r²SCAN+rVV10 predicts that the removal of one surface atom as SiHF2(g) on Si(111) with a full top-site H termination (one H per top Si atom) after adsorbing 1.7 HF per nm² (1.15 nm^2 surface supercell) (remark: not checked against measurements; a rebuilt layer, which a real surface needn't reach; an upper bound) has a removal energy (at the easiest site found, with any ligands taken from the surface) of 3.09 eV.